Relaxed structures from a DFT study of these cases:
- an N dangling bond (backed by two Si) with S in place of the N near the interface of Si3N4 on the polar faces of GaN
- an N dangling bond (backed by two Si) near the interface of Si3N4 on the polar faces of GaN

They can include metastable forms and reference structures, such as a clean host or a free molecule. Learned potentials proposed many of the starting structures, and made any amorphous part.

A periodic cell (Ga75H20N145SSi50, charge +2), relaxed in r2SCAN:
291
Lattice="11.4786 0 0 -0.4415 11.4701 0 -0.2932 -0.2245 23.9293" pbc="T T T"
H 7.238 10.301 0.018
N 10.16 1.227 0.442
N 0.033 6.627 0.538
N 9.184 4.4 0.686
N 6.99 1.964 0.795
N 3.839 2.711 0.838
N 0.759 3.564 0.836
N 6.129 4.979 0.764
N 2.169 8.856 0.82
N 10.538 9.634 0.772
N 4.3 11.089 0.781
N 1.684 0.44 0.884
N 3.053 5.773 0.902
N 8.302 7.351 0.92
N 5.264 8.077 0.884
N 7.416 10.402 1.006
Ga 8.736 2.498 1.257
Ga 10.129 7.839 1.345
Ga 9.23 10.967 1.317
Ga 6.532 0.269 1.45
Ga 0.382 1.691 1.372
Ga 5.693 3.172 1.414
Ga 10.947 4.875 1.423
Ga 4.77 6.266 1.417
Ga 1.767 7.04 1.373
Ga 0.835 10.166 1.381
Ga 3.393 0.903 1.466
Ga 2.574 4.063 1.473
Ga 7.848 5.559 1.462
Ga 3.919 9.335 1.492
Ga 6.999 8.613 1.556
N 0.356 1.741 3.337
N 8.795 2.504 3.265
N 10.968 4.831 3.338
N 1.693 7.088 3.346
N 10.108 7.846 3.303
N 0.817 10.126 3.348
N 9.221 10.937 3.29
N 6.533 0.197 3.396
N 3.473 0.948 3.406
N 5.654 3.259 3.367
N 2.569 4.004 3.406
N 7.875 5.549 3.377
N 4.81 6.315 3.377
N 3.909 9.363 3.405
N 7.002 8.611 3.456
Ga 1.681 0.45 3.993
Ga 10.088 1.234 3.991
Ga 7.013 1.995 3.961
Ga 3.903 2.736 4.031
Ga 0.8 3.511 4.003
Ga 9.21 4.268 3.983
Ga 6.104 5.029 4.019
Ga 3.023 5.807 3.992
Ga -0.056 6.6 4.017
Ga 8.352 7.335 4.013
Ga 2.125 8.863 4.018
Ga 10.529 9.646 3.97
Ga 7.457 10.425 4.002
Ga 5.23 8.085 4.054
Ga 4.347 11.155 4.054
N 10.095 1.226 5.95
N 7.007 1.989 5.926
N 9.218 4.277 5.931
N 3.021 5.804 5.949
N 10.533 9.647 5.925
N 7.456 10.415 5.95
N 1.689 0.458 5.958
N 3.901 2.747 5.977
N 0.811 3.51 5.954
N 6.115 5.035 5.957
N -0.064 6.58 5.961
N 8.346 7.346 5.95
N 5.227 8.095 5.984
N 2.13 8.875 5.961
N 4.345 11.16 5.993
Ga 6.563 0.209 6.591
Ga 3.45 0.966 6.613
Ga 0.38 1.732 6.623
Ga 8.764 2.495 6.579
Ga 5.676 3.246 6.588
Ga 2.573 4.024 6.607
Ga 10.982 4.787 6.596
Ga 7.887 5.556 6.558
Ga 4.785 6.301 6.597
Ga 1.712 7.087 6.592
Ga 10.105 7.878 6.595
Ga 7.006 8.625 6.567
Ga 3.895 9.37 6.604
Ga 0.81 10.15 6.614
Ga 9.219 10.911 6.598
N 8.759 2.501 8.528
N 5.67 3.24 8.539
N 7.884 5.57 8.495
N 4.787 6.292 8.543
N 1.718 7.09 8.533
N 10.113 7.906 8.544
N 6.999 8.629 8.51
N 3.893 9.358 8.544
N 6.553 0.197 8.552
N 3.456 0.972 8.567
N 0.393 1.726 8.597
N 2.572 4.018 8.571
N 10.998 4.785 8.554
N 0.823 10.15 8.584
N 9.22 10.911 8.556
Ga 9.203 4.301 9.121
Ga 6.131 5.023 9.142
Ga -0.053 6.602 9.133
Ga 8.338 7.361 9.11
Ga 5.239 8.087 9.129
Ga 10.084 1.23 9.18
Ga 6.998 1.98 9.178
Ga 3.903 2.755 9.204
Ga 3.014 5.804 9.193
Ga 2.136 8.86 9.215
Ga 7.452 10.398 9.169
Ga 4.326 11.142 9.154
Ga 1.719 0.443 9.265
Ga 0.831 3.501 9.263
Ga 10.55 9.684 9.268
N 8.349 7.389 11.03
N 10.051 1.251 11.114
N 9.189 4.343 11.05
N 6.144 4.995 11.093
N 3.008 5.805 11.145
N -0.06 6.634 11.056
N 5.251 8.056 11.07
N 7.443 10.396 11.136
N 4.29 11.094 11.099
N 1.759 0.424 11.248
N 6.997 1.961 11.153
N 3.908 2.763 11.172
N 2.147 8.832 11.176
N 0.819 3.495 11.298
N 10.563 9.752 11.303
Ga 10.947 4.867 11.64
Ga 6.495 0.15 11.687
Ga 8.776 2.567 11.693
Ga 7.869 5.638 11.692
Ga 4.806 6.262 11.686
Ga 10.095 7.911 11.719
Ga 7.004 8.601 11.69
Ga 3.933 9.284 11.733
Ga 3.521 0.969 11.809
Ga 5.686 3.231 11.76
Ga 1.673 7.053 11.805
Ga 9.136 11.007 11.85
Ga 0.34 1.639 11.877
Ga 2.614 4.055 11.911
Ga 0.929 10.111 11.992
H 0.134 1.02 13.304
N 6.085 -0.068 13.514
H 3.942 1.182 13.464
N 8.93 2.953 13.566
N 10.719 5.269 13.572
N 8.057 5.812 13.616
N 5.074 6.132 13.585
N 9.988 7.867 13.629
N 6.987 8.339 13.597
N 1.392 7.114 13.738
N 4.049 8.683 13.742
N 5.624 3.151 13.836
N 3.066 4.33 13.776
N 8.994 -0.018 13.925
H -0.048 4.608 13.913
N 1.547 9.799 13.957
H 6.609 3.324 14.059
Si 9.101 4.589 14.079
Si 8.393 7.453 14.142
H 4.24 9.627 14.115
Si 5.504 7.65 14.189
Si 4.674 4.666 14.334
Si -0.239 6.867 14.259
Si 5.495 1.279 14.493
Si 2.377 8.327 14.472
H 9.301 10.961 14.462
Si 6.928 11.126 14.598
Si 8.771 1.68 14.69
S 0.49 3.087 14.801
N 7.18 1.336 15.216
Si 2.323 3.933 15.241
Si 0.856 10.57 15.245
N 1.527 0.757 15.571
N 10.637 10.655 15.685
N 3.424 2.697 15.819
N 9.054 4.355 15.762
N 4.639 0.405 15.897
N 5.69 7.638 15.904
N 8.466 7.851 15.86
N 6.577 10.154 15.933
N 9.937 1.788 16.007
N -0.395 6.774 16.011
N 4.719 4.817 16.079
N 2.797 8.017 16.169
Si -0.158 0.815 16.295
Si 3.043 1.142 16.291
Si 10.387 3.437 16.25
H 8.92 5.171 16.348
N 1.958 5.213 16.397
Si 7.035 8.572 16.45
Si 9.802 7.574 16.902
Si 4.372 7.91 16.901
N 1.259 9.993 16.887
Si 5.269 10.846 16.918
H 6.418 2.005 17.049
Si 4.569 3.321 16.972
Si 0.483 5.718 17.133
Si 3.463 5.378 17.21
Si -0.387 10.201 17.304
N 4.229 9.561 17.525
N 11.026 4.179 17.612
Si 2.494 9.147 17.602
N 5.7 2.315 17.71
H 6.814 6.026 17.846
N 2.593 1.339 17.93
N 10.3 8.905 17.946
N -0.147 0.319 18.018
N 9.399 6.424 18.095
N 4.07 6.682 18.105
N 6.853 0.097 18.174
N 3.512 3.973 18.181
N 7.081 8.748 18.161
H 1.938 0.65 18.277
N 0.611 6.711 18.574
H 8.701 2.127 18.75
Si 7.93 5.978 18.804
Si 2.682 2.715 18.941
Si 7.371 10.341 18.886
Si 10.05 3.864 19.092
Si 5.917 1.248 19.159
N 9.631 2.188 19.155
N 2.099 8.827 19.331
Si 10.356 0.668 19.441
N 8.359 4.416 19.353
Si 10.575 6.493 19.372
N 8.979 10.653 19.509
Si 6.504 8.111 19.729
Si 10.109 9.282 19.65
Si 4.285 6.262 19.833
Si 1.609 7.242 19.933
N 4.982 -0.088 19.956
N 1.308 3.011 19.968
N 3.826 2.279 20.115
N 10.945 4.961 20.08
N 5.433 4.885 20.165
N 2.572 5.837 20.269
N 7.507 6.851 20.256
N 9.903 7.751 20.319
N 4.896 7.905 20.279
N 6.642 9.739 20.325
N 6.406 2.46 20.363
Si 7.117 4.026 20.448
N 2.143 0.302 20.506
Si 1.143 4.636 20.621
N -0.028 9.869 20.603
Si 1.719 10.046 20.585
Si 3.776 0.719 20.795
Si 4.899 3.351 20.758
Si 4.784 9.718 20.812
N 10.991 0.915 21.146
Si 1.13 1.576 21.058
H -0.388 10.679 21.126
N 0.702 7.345 21.547
Si 8.7 7.357 21.484
H 0.173 8.217 21.515
N 3.138 9.861 21.676
Si 7.264 10.084 21.924
N 8.362 0.277 22.146
N 7.362 4.29 22.18
N 0.786 4.815 22.328
N 8.217 8.738 22.322
N 4.513 3.625 22.413
N 9.553 6.009 22.36
N 5.531 10.132 22.409
H 7.56 0.816 22.495
N 4.076 0.924 22.471
Si 9.801 1.248 22.509
N 1.671 2.277 22.545
N 10.122 3.024 22.516
H 5.487 6.109 22.558
Si -0.16 6.223 22.652
Si 8.968 4.384 22.844
Si 5.785 4.715 22.947
Si 3.431 2.391 23.049
Si 0.376 3.337 23.045
Si 4.054 10.815 22.964
H 1.936 8.625 23.727
H 10.167 9.391 23.681
H 7.951 7.28 23.84
H 5.011 7.908 23.794

A periodic cell (Ga75H20N145SSi50, charge +3, net moment 1 μB), relaxed in r2SCAN:
291
Lattice="11.4786 0 0 -0.4415 11.4701 0 -0.2932 -0.2245 23.9293" pbc="T T T"
H 7.254 10.274 0.007
N 10.144 1.245 0.41
N 0.023 6.644 0.537
N 9.174 4.42 0.687
N 1.673 0.438 0.812
N 6.975 1.974 0.77
N 3.816 2.718 0.823
N 0.742 3.57 0.827
N 6.111 4.986 0.773
N 2.161 8.866 0.818
N 10.528 9.64 0.775
N 4.286 11.096 0.761
N 8.286 7.356 0.921
N 5.255 8.086 0.881
N 3.032 5.78 1.031
N 7.407 10.409 0.994
Ga 8.715 2.505 1.256
Ga 9.221 10.974 1.312
Ga 6.523 0.279 1.435
Ga 0.38 1.668 1.352
Ga 5.68 3.164 1.417
Ga 10.932 4.879 1.432
Ga 4.823 6.29 1.448
Ga 1.698 7.1 1.409
Ga 10.109 7.854 1.354
Ga 0.824 10.196 1.384
Ga 3.356 0.89 1.454
Ga 2.534 3.991 1.502
Ga 7.841 5.565 1.477
Ga 3.911 9.351 1.489
Ga 6.997 8.627 1.564
N 0.35 1.736 3.324
N 8.79 2.5 3.26
N 10.962 4.826 3.341
N 10.102 7.837 3.307
N 9.217 10.932 3.286
N 6.529 0.191 3.383
N 3.466 0.944 3.395
N 5.645 3.253 3.365
N 2.562 4.003 3.411
N 7.865 5.544 3.386
N 4.793 6.306 3.381
N 1.691 7.076 3.353
N 3.905 9.357 3.401
N 0.812 10.115 3.351
N 6.997 8.603 3.459
Ga 1.675 0.443 3.992
Ga 10.085 1.228 3.992
Ga 7.01 1.985 3.963
Ga 3.903 2.72 4.04
Ga 0.783 3.497 4.014
Ga 9.204 4.257 3.993
Ga 6.101 5.013 4.033
Ga 3.014 5.797 4.03
Ga -0.07 6.59 4.034
Ga 8.348 7.329 4.029
Ga 2.122 8.866 4.03
Ga 10.526 9.639 3.979
Ga 7.453 10.423 4.006
Ga 5.226 8.088 4.065
Ga 4.344 11.153 4.051
N 7.01 1.973 5.926
N 9.222 4.259 5.938
N 10.532 9.623 5.935
N 1.69 0.44 5.957
N 10.095 1.209 5.952
N 3.902 2.734 5.979
N 0.812 3.493 5.958
N 6.118 5.02 5.964
N 3.021 5.786 5.969
N -0.062 6.56 5.97
N 8.351 7.327 5.963
N 5.231 8.075 5.989
N 2.133 8.851 5.968
N 7.457 10.396 5.951
N 4.348 11.141 5.988
Ga 6.567 0.191 6.594
Ga 3.454 0.947 6.609
Ga 0.381 1.712 6.627
Ga 8.766 2.478 6.59
Ga 5.68 3.228 6.596
Ga 2.573 4.001 6.625
Ga 10.984 4.766 6.612
Ga 7.893 5.536 6.575
Ga 4.791 6.284 6.615
Ga 1.707 7.068 6.617
Ga 10.109 7.854 6.619
Ga 7.013 8.606 6.581
Ga 3.899 9.352 6.61
Ga 0.811 10.13 6.617
Ga 9.22 10.892 6.605
N 8.768 2.479 8.542
N 5.682 3.218 8.545
N 7.9 5.539 8.51
N 7.015 8.597 8.522
N 3.901 9.329 8.547
N 6.564 0.169 8.553
N 3.47 0.947 8.559
N 0.401 1.698 8.601
N 2.576 3.989 8.586
N 11.01 4.75 8.568
N 4.801 6.265 8.556
N 1.716 7.057 8.556
N 10.128 7.859 8.573
N 0.83 10.118 8.584
N 9.229 10.88 8.563
Ga 8.347 7.322 9.141
Ga 5.252 8.063 9.139
Ga 1.735 0.415 9.243
Ga 10.091 1.201 9.18
Ga 7.006 1.952 9.185
Ga 3.917 2.727 9.204
Ga 9.221 4.277 9.151
Ga 6.151 4.996 9.161
Ga 3.025 5.777 9.205
Ga -0.045 6.549 9.185
Ga 2.144 8.83 9.221
Ga 7.461 10.369 9.179
Ga 4.337 11.115 9.151
Ga 0.835 3.468 9.284
Ga 10.557 9.644 9.271
N 10.059 1.216 11.121
N 9.225 4.311 11.086
N 6.176 4.966 11.111
N -0.045 6.539 11.128
N 8.365 7.334 11.065
N 5.271 8.036 11.077
N 7.458 10.359 11.147
N 4.305 11.063 11.093
N 1.795 0.381 11.223
N 7.009 1.925 11.16
N 3.932 2.729 11.169
N 3.028 5.772 11.15
N 2.156 8.793 11.183
N 0.835 3.421 11.336
N 10.571 9.69 11.3
Ga 6.506 0.111 11.698
Ga 8.782 2.538 11.686
Ga 4.83 6.241 11.683
Ga 10.117 7.848 11.743
Ga 7.028 8.562 11.707
Ga 3.944 9.257 11.732
Ga 3.547 0.941 11.788
Ga 5.705 3.206 11.768
Ga 10.974 4.773 11.753
Ga 7.902 5.584 11.758
Ga 1.697 7.014 11.828
Ga 9.159 10.962 11.846
Ga 0.359 1.523 11.857
Ga 2.642 4.015 11.903
Ga 0.927 10.083 11.964
H 0.066 0.489 13.16
N 6.062 -0.112 13.519
H 3.975 1.175 13.475
N 8.941 2.909 13.557
N 5.118 6.138 13.569
N 10.034 7.742 13.646
N 7.032 8.29 13.617
N 8.136 5.728 13.697
N 5.629 3.156 13.833
N 3.081 4.357 13.752
N 10.816 5.047 13.809
N 1.409 7.127 13.762
N 4.06 8.684 13.75
N 8.975 -0.05 13.92
N 1.572 9.855 13.928
H 6.61 3.334 14.068
H 4.269 9.637 14.093
H 0.001 4.369 14.185
Si 9.111 4.472 14.222
Si 8.43 7.386 14.171
Si 5.523 7.641 14.191
S 1.096 2.328 14.337
Si 4.675 4.696 14.302
Si -0.193 6.776 14.305
H 9.28 10.925 14.44
Si 5.493 1.266 14.474
Si 2.382 8.356 14.469
Si 8.742 1.64 14.635
Si 6.907 11.104 14.596
Si 0.841 10.682 15.138
N 7.176 1.315 15.22
Si 2.405 3.799 15.173
N 1.411 1.024 15.467
N 10.672 10.692 15.687
N 3.517 2.643 15.83
N 4.648 0.361 15.913
N 9.963 1.845 15.91
N 8.749 4.196 15.921
N 5.678 7.631 15.915
N 8.483 7.842 15.882
N 6.594 10.139 15.943
N 4.677 4.839 16.049
N -0.4 6.747 16.038
N 2.747 8.071 16.179
Si 11.218 0.832 16.319
N 1.866 5.055 16.334
Si 3.116 1.117 16.352
H 8.397 5.037 16.365
Si 7.037 8.555 16.45
Si 9.785 3.234 16.843
N 1.391 10.286 16.814
Si 9.828 7.584 16.912
Si 4.344 7.911 16.896
Si 5.289 10.825 16.923
H 6.419 1.994 17.008
Si 4.615 3.357 16.973
Si 3.388 5.365 17.15
Si 0.437 5.649 17.111
Si -0.28 10.247 17.293
Si 2.518 9.244 17.544
N 4.256 9.554 17.542
N 10.94 4.168 17.629
N 5.756 2.36 17.701
N 2.562 1.372 17.925
H 6.849 6.018 17.883
N 10.417 8.94 17.93
N -0.151 0.377 17.989
N 9.42 6.469 18.137
N 3.991 6.671 18.071
N 6.851 0.114 18.162
N 3.523 3.995 18.158
N 7.101 8.749 18.162
H 2.089 0.624 18.404
N 0.639 6.679 18.545
N 9.573 2.296 18.78
Si 2.685 2.761 18.922
Si 7.957 6.038 18.857
Si 7.36 10.354 18.861
H 8.579 2.274 19.018
Si 5.922 1.284 19.141
Si 10.08 3.99 19.191
N 2.036 8.9 19.261
Si 10.316 0.721 19.358
N 8.389 4.476 19.443
Si 10.611 6.573 19.391
N 8.969 10.704 19.443
Si 10.12 9.34 19.628
Si 6.496 8.139 19.729
Si 4.274 6.285 19.798
N 4.966 -0.044 19.925
N 1.309 3.09 19.935
Si 1.622 7.285 19.879
N 3.819 2.312 20.099
N 10.983 5.048 20.141
N 5.426 4.914 20.162
N 4.878 7.93 20.233
N 2.584 5.883 20.282
N 7.496 6.893 20.291
N 9.901 7.825 20.315
N 6.632 9.771 20.308
N 6.415 2.5 20.36
N 2.116 0.359 20.474
Si 7.085 4.092 20.477
Si 1.195 4.706 20.643
N -0.047 9.946 20.596
Si 1.696 10.1 20.554
Si 3.76 0.75 20.78
Si 4.89 3.376 20.755
Si 4.768 9.76 20.776
N 10.913 1.054 21.02
Si 1.102 1.648 21.002
H -0.411 10.737 21.129
N 0.71 7.386 21.518
Si 8.704 7.428 21.488
H 0.177 8.255 21.492
N 3.117 9.904 21.627
Si 7.24 10.133 21.909
N 8.327 0.341 22.097
N 7.339 4.339 22.202
N 8.216 8.81 22.319
N 4.485 3.653 22.408
N 0.819 4.864 22.358
N 9.548 6.063 22.362
N 5.505 10.16 22.38
N 4.057 0.948 22.454
H 7.525 0.875 22.457
Si 9.76 1.301 22.494
N 1.64 2.312 22.505
N 10.104 3.081 22.496
H 5.44 6.128 22.577
Si -0.16 6.267 22.642
Si 8.952 4.439 22.854
Si 4.031 10.836 22.945
Si 3.402 2.403 23.033
Si 0.365 3.372 23.036
Si 5.761 4.736 22.958
H 1.914 8.636 23.725
H 10.158 9.399 23.683
H 7.935 7.27 23.84
H 5.013 7.913 23.791

A periodic cell (Ga75H20N145SSi50, charge +4), relaxed in r2SCAN:
291
Lattice="11.4786 0 0 -0.4415 11.4701 0 -0.2932 -0.2245 23.9293" pbc="T T T"
H 7.254 10.264 0.009
N 10.145 1.244 0.408
N 0.028 6.648 0.539
N 9.172 4.424 0.691
N 6.974 1.978 0.816
N 3.815 2.721 0.831
N 0.74 3.576 0.831
N 6.108 4.992 0.778
N 2.161 8.864 0.822
N 10.529 9.643 0.772
N 4.285 11.098 0.767
N 1.669 0.451 0.9
N 3.039 5.781 0.934
N 8.29 7.358 0.924
N 5.255 8.085 0.891
N 7.408 10.405 0.996
Ga 8.728 2.518 1.259
Ga 9.22 10.972 1.314
Ga 6.523 0.263 1.442
Ga 0.358 1.707 1.368
Ga 5.668 3.188 1.424
Ga 10.936 4.893 1.432
Ga 4.764 6.282 1.44
Ga 1.749 7.058 1.391
Ga 10.116 7.85 1.354
Ga 0.822 10.165 1.388
Ga 3.389 0.911 1.47
Ga 2.553 4.061 1.484
Ga 7.832 5.57 1.479
Ga 3.911 9.343 1.493
Ga 6.992 8.618 1.567
N 0.35 1.739 3.332
N 8.791 2.502 3.26
N 10.963 4.83 3.342
N 10.103 7.841 3.308
N 9.218 10.935 3.286
N 6.532 0.193 3.388
N 3.466 0.945 3.406
N 5.648 3.255 3.372
N 2.563 4.005 3.412
N 7.868 5.545 3.388
N 4.801 6.311 3.392
N 1.689 7.083 3.357
N 3.906 9.361 3.406
N 0.813 10.124 3.351
N 6.999 8.606 3.463
Ga 1.674 0.446 4
Ga 10.081 1.228 3.994
Ga 7.01 1.988 3.966
Ga 3.897 2.733 4.038
Ga 0.791 3.508 4.01
Ga 9.206 4.264 3.992
Ga 6.101 5.026 4.032
Ga 3.017 5.805 4.014
Ga -0.062 6.597 4.03
Ga 8.35 7.331 4.028
Ga 2.124 8.861 4.026
Ga 10.523 9.639 3.977
Ga 7.455 10.42 4.006
Ga 5.229 8.085 4.065
Ga 4.347 11.149 4.054
N 7.012 1.974 5.928
N 9.223 4.26 5.937
N 10.534 9.625 5.933
N 1.691 0.442 5.961
N 10.097 1.21 5.952
N 3.903 2.734 5.981
N 0.814 3.493 5.958
N 6.119 5.021 5.967
N 3.022 5.788 5.967
N -0.062 6.561 5.972
N 8.352 7.328 5.963
N 5.232 8.079 5.993
N 2.133 8.855 5.968
N 7.459 10.398 5.953
N 4.35 11.144 5.992
Ga 6.57 0.192 6.593
Ga 3.455 0.949 6.61
Ga 0.382 1.715 6.626
Ga 8.768 2.48 6.588
Ga 5.682 3.23 6.593
Ga 2.574 4.007 6.62
Ga 10.985 4.769 6.608
Ga 7.895 5.538 6.571
Ga 4.79 6.286 6.61
Ga 1.709 7.068 6.611
Ga 10.11 7.854 6.616
Ga 7.014 8.607 6.578
Ga 3.899 9.353 6.607
Ga 0.812 10.13 6.617
Ga 9.222 10.892 6.602
N 8.77 2.479 8.541
N 5.682 3.217 8.545
N 7.901 5.538 8.51
N 7.016 8.597 8.522
N 3.902 9.33 8.548
N 6.565 0.168 8.554
N 3.472 0.948 8.562
N 0.402 1.699 8.602
N 2.577 3.99 8.586
N 11.011 4.749 8.567
N 4.802 6.265 8.557
N 1.717 7.057 8.555
N 10.129 7.859 8.573
N 0.83 10.118 8.585
N 9.231 10.88 8.562
Ga 9.222 4.276 9.146
Ga 8.347 7.323 9.135
Ga 5.253 8.063 9.133
Ga 4.339 11.114 9.148
Ga 1.734 0.414 9.24
Ga 10.092 1.201 9.177
Ga 7.007 1.951 9.18
Ga 3.918 2.729 9.2
Ga 6.151 4.997 9.154
Ga 3.026 5.779 9.2
Ga -0.043 6.548 9.18
Ga 2.144 8.829 9.217
Ga 7.462 10.368 9.174
Ga 0.836 3.468 9.279
Ga 10.557 9.643 9.267
N 10.059 1.214 11.119
N 9.226 4.309 11.083
N 6.179 4.964 11.11
N -0.045 6.537 11.125
N 8.364 7.333 11.063
N 5.271 8.032 11.076
N 7.459 10.357 11.144
N 4.306 11.06 11.096
N 1.795 0.379 11.223
N 7.009 1.924 11.157
N 3.933 2.729 11.174
N 3.031 5.772 11.153
N 2.155 8.791 11.181
N 0.837 3.421 11.337
N 10.571 9.688 11.303
Ga 6.511 0.11 11.69
Ga 8.783 2.536 11.68
Ga 10.975 4.77 11.747
Ga 7.905 5.582 11.745
Ga 4.834 6.238 11.674
Ga 10.117 7.845 11.733
Ga 7.027 8.561 11.701
Ga 3.942 9.252 11.726
Ga 3.546 0.938 11.778
Ga 5.709 3.203 11.764
Ga 1.695 7.014 11.823
Ga 9.159 10.96 11.841
Ga 0.358 1.523 11.852
Ga 2.642 4.015 11.896
Ga 0.927 10.08 11.961
H 0.068 0.506 13.164
N 6.073 -0.111 13.515
H 3.991 1.18 13.486
N 8.928 2.908 13.554
N 5.127 6.126 13.572
N 10.026 7.719 13.638
N 7.025 8.287 13.615
N 8.131 5.729 13.695
N 4.056 8.672 13.75
N 5.636 3.149 13.835
N 3.093 4.362 13.758
N 10.809 5.04 13.808
N 1.406 7.118 13.762
N 8.978 -0.055 13.919
N 1.571 9.847 13.927
H 6.621 3.317 14.065
H 4.263 9.624 14.098
H -0.013 4.353 14.182
Si 9.107 4.465 14.227
Si 8.421 7.392 14.177
Si 5.519 7.644 14.197
S 1.108 2.334 14.334
Si 4.698 4.676 14.316
Si -0.195 6.762 14.307
H 9.287 10.924 14.437
Si 5.481 1.259 14.471
Si 2.377 8.35 14.472
Si 8.745 1.634 14.628
Si 6.912 11.094 14.598
Si 0.846 10.682 15.136
N 7.175 1.305 15.212
Si 2.403 3.808 15.188
N 1.417 1.026 15.459
N 10.676 10.694 15.68
N 3.519 2.65 15.831
N 4.646 0.362 15.911
N 9.967 1.847 15.899
N 8.743 4.191 15.924
N 5.676 7.628 15.918
N 8.481 7.844 15.882
N 6.589 10.134 15.943
N -0.404 6.744 16.038
N 4.687 4.838 16.057
N 2.745 8.067 16.18
Si 11.22 0.832 16.313
N 1.869 5.062 16.338
Si 3.115 1.121 16.35
H 8.391 5.031 16.371
Si 7.034 8.553 16.458
Si 9.781 3.226 16.848
N 1.391 10.287 16.812
Si 9.827 7.584 16.914
Si 4.343 7.91 16.901
Si 5.287 10.826 16.926
H 6.421 1.993 17.017
Si 4.618 3.357 16.982
Si 0.433 5.649 17.114
Si 3.393 5.367 17.158
Si -0.279 10.249 17.289
Si 2.515 9.244 17.545
N 4.252 9.554 17.54
N 10.938 4.168 17.626
N 5.755 2.357 17.706
N 2.559 1.375 17.922
H 6.848 6.021 17.889
N 10.417 8.941 17.926
N -0.152 0.38 17.982
N 9.419 6.471 18.141
N 3.994 6.673 18.076
N 6.846 0.113 18.162
N 3.522 3.995 18.16
N 7.098 8.748 18.166
H 2.088 0.624 18.399
N 0.638 6.681 18.544
N 9.568 2.299 18.764
Si 2.689 2.758 18.927
Si 7.956 6.04 18.862
Si 7.356 10.354 18.863
H 8.573 2.276 19.003
Si 5.917 1.281 19.148
Si 10.074 3.993 19.19
N 2.035 8.899 19.26
Si 10.313 0.723 19.351
N 8.387 4.478 19.447
Si 10.613 6.575 19.394
N 8.967 10.706 19.434
Si 10.116 9.344 19.623
Si 6.495 8.141 19.734
Si 4.276 6.282 19.806
N 4.965 -0.05 19.931
N 1.32 3.088 19.947
Si 1.623 7.284 19.88
N 3.833 2.302 20.091
N 10.987 5.048 20.135
N 5.427 4.91 20.162
N 4.877 7.929 20.238
N 2.583 5.882 20.281
N 7.499 6.897 20.297
N 9.898 7.829 20.314
N 6.632 9.772 20.311
N 6.422 2.495 20.366
N 2.115 0.358 20.475
Si 7.085 4.092 20.484
Si 1.197 4.705 20.646
N -0.05 9.947 20.592
Si 1.694 10.098 20.554
Si 3.759 0.744 20.785
Si 4.894 3.371 20.76
Si 4.767 9.757 20.781
N 10.908 1.057 21.013
Si 1.098 1.644 21.004
H -0.416 10.738 21.124
N 0.701 7.38 21.509
Si 8.705 7.431 21.497
H 0.172 8.252 21.491
N 3.113 9.904 21.631
Si 7.239 10.135 21.913
N 8.323 0.347 22.087
N 7.332 4.342 22.208
N 0.803 4.852 22.348
N 8.222 8.819 22.321
H 7.504 0.904 22.356
N 4.487 3.647 22.409
N 9.549 6.063 22.36
N 5.504 10.161 22.383
N 4.05 0.946 22.46
Si 9.752 1.308 22.49
N 1.629 2.291 22.522
N 10.094 3.08 22.495
H 5.431 6.133 22.573
Si -0.157 6.263 22.652
Si 8.946 4.443 22.858
Si 4.031 10.835 22.949
Si 3.405 2.408 23.043
Si 0.356 3.37 23.042
Si 5.749 4.745 22.966
H 1.922 8.627 23.729
H 10.153 9.396 23.681
H 7.935 7.268 23.843
H 5.004 7.905 23.8
